{"compound": "rutile SnO₂", "space_group": "P4₂/mnm, #136", "system": "Al substitutional on Sn (Al_Sn), charge +1, spin 1, about C1 symmetry, nucleus: Sn with 6 O at 2.03 to 2.25 Å, 2.25 Å from the atom with the most spin, mean of 2 alike", "method": "DFT-HSE06", "remark": "the isotropic part lacks core polarization", "isotropic ¹¹⁹Sn hyperfine coupling constant A_iso [MHz]": 51.7, "axial component b of the tin-119 hyperfine tensor (A∥ = A_iso + 2b) [MHz]": 2.46}